DFT results

GGA-PBEsol predicts that AuInO2 (space group R-3m, no. 166) has a density of states N(E) averaged over approximately EF ± 0.2 eV of 0.172 states/eV per atom, a Fermi-surface average of vF of 1.918 10⁵ m/s, a GH of 34.38 GPa, a VRH Young's modulus of 95.09 GPa, an elastic tensor component C11 of 172.3 GPa and an elastic tensor component C12 of 81.15 GPa.
r²SCAN predicts that NbPt2 (space group Immm, no. 71) ((001) biaxial strain, ε = -1.6%) has a density of states N(E) averaged over approximately EF ± 0.2 eV of 0.482 states/eV per atom, a Fermi-surface average of vF of 6.801 10⁵ m/s, a ΔE vs. the undeformed cell of 12.60 meV/atom and a direction-averaged in-plane stress σip (positive for tension) of -8.208 GPa.
HSE06 predicts that HfZrIn (space group P6_3/mmc, no. 194) has a compression modulus of 109 GPa.
MACE-MPA-0 (machine-learned potential) predicts that Pt5Cu4 (space group I4/mmm, no. 139) (remark: without LO-TO splitting) has a highest optical phonon frequency at Γ of 183 cm⁻¹.